compound & symmetry & method & formation energy per atom [eV per atom] \\
\hline
Cu4NiSn & C2 & r2SCAN & 0.04 \\